Simulation summary

We ran rev-vdW-DF2 on Y₃C₄I₂ [Cmc2₁] and found that its magnetic moment is 0.00 μB/atom. We ran DFT-r2SCAN on the (100) facet of lanthanum gallium nitride (La₂GaN₃) [C2/c] and found that its surface energy per unit area is 1.22 J/m^2.